With r²SCAN on HSE06 geometries, we obtain for an O interstitial neighboring Zr-site Ta (O_i–Ta_Zr) in monoclinic zirconium oxide in P21/c (charge 0, spin 1/2, about C1 symmetry, nucleus: Zr with 8 O at 2.05 to 2.39 Å, 2.19 Å from the atom with the most spin) (remark: this charge is never the stable one) a quadrupole interaction constant eQV_zz/h for zirconium-91 of 20.7 MHz and a local spin population from Voronoi analysis of -0.014 electrons.